First-principles data

D019 WIr3, (0001) face, 6.6-Å-thick slab by BLYP -> surface energy per unit area 1.9 J m⁻²
Rh2CuAl in Fm-3m, cubic by DFT-r2SCAN -> DOS near E_F (about ±0.2 eV) 0.903 states/eV per atom, mean carrier speed at the Fermi energy 3.824 10⁵ m/s
Mg2CuNiGe2 in Ibam, orthorhombic, (010) face, 12.3-Å-thick slab by DFT-HSE06 -> DOS near E_F (about ±0.2 eV) 0.420 states/eV per atom
Sr5Ta2Sb2O15 in P3m1, trigonal by DFT-PBEsol -> volume 13 Å^3/atom
Y5Cu4Ga in P4/mmm, tetragonal, (110) face, 4.9-Å-thick slab by DFT-HSE06 (remark: doubtful: it includes the strain energy of another functional's geometry) -> surface energy per unit area 1.1 J m⁻²
GaAl2As3 in Cmc2_1, orthorhombic, (100) face, 12.0-Å-thick slab by DFT-r2SCAN -> surface energy per unit area 0.8 J m⁻²
TaTe2Br2 in C2/m, monoclinic, (110) face, 11.1-Å-thick slab by DFT-HSE06 -> electron work function 5.3 eV
TaMo3Se2S4Te2 in Cm, monoclinic by vdW-DF3-opt1 -> calculated bandgap energy 0.0 eV
Sc3Cu in Immm, orthorhombic, (010) face, 7.1-Å-thick slab by r2SCAN+D3(BJ) -> DOS near E_F (about ±0.2 eV) 1.663 states/eV per atom
Sr4Sn2Sb3P in Cm, monoclinic by PET-OMat-S (machine-learned potential) -> formation energy -0.7 eV per atom
SnPtSe4 in P-3m1, trigonal by HISS -> calculated occupied-unoccupied gap 0.158 eV
TiMo7 in P4/mmm, tetragonal, neutral Vac_Mo (site 4 of 4), 32-atom host supercell by r2SCAN+D3(BJ)-ATM -> DOS near E_F (about ±0.4 eV) 0.646 states/eV per atom
SrCa5Zn6 in Cmmm by DFT-r2SCAN -> volume 25 Å^3/atom
Ag3Cu7 in P4/mmm, (110) surface, 6.0 Å film by r2SCAN+rVV10 -> surface energy per unit area 1.7 J m⁻²
Nb6WC2N5 in P1, neutral Nb vacancy (site 1 of 6), 28-atom cell by DFT-r2SCAN -> average outward breathing displacement of the defect's nearest neighbours 0.099 Å, largest host-atom relaxation distance 0.156 Å
SnGe2Se6 in C2/c, monoclinic by PBEsol+D3(BJ) (remark: doubtful: it includes the strain energy of another functional's geometry) -> formation energy -0.1 eV per atom
LaTaO4 (lanthanum tantalate) in I4_1/a, tetragonal, (001) face, 5.7-Å-thick slab by DFT-HSE06 -> conduction band minimum below the vacuum level 1.7 eV
In2Ga2N3As in Cm, monoclinic by PET-OMat-S (machine-learned potential) -> B_0 89 GPa
RbCaCl3 (rubidium calcium chloride) in P4/mbm, tetragonal, (100) face, 11.1-Å-thick slab by DFT-r2SCAN -> surface energy per unit area 0.3 J m⁻²
HfZrSbAs in P6_3mc, hexagonal, Ta_Zr, 1/8 substitution by DFT-PBEsol -> substitutional energy 2.0 eV
Si2C (disilicon carbide) in Cm, monoclinic, N_C (site 1 of 4), 1/12 substitution by DFT-r2SCAN -> lattice constant a 14.62 Å, b-axis length 3.300 Å, c-axis length 7.261 Å, mean distance between the dopant and its 2 nearest neighbours 1.570 Å, lattice volume change on a per-atom basis -0.239 %
RhSbO4 in P2_1/c, monoclinic, (010) face, 9.2-Å-thick slab by DFT-HSE06 -> ionization energy 7.5 eV
Tl8Al in C2/m by DFT-r2SCAN -> volume 29 Å^3/atom
ScAl2B3N6 in P31m, trigonal by HSEsol (remark: doubtful: it includes the strain energy of another functional's geometry) -> energy relative to the composition-weighted average of AlBN2 and ScBN2 in their P3m1 forms 8.647 meV atom⁻¹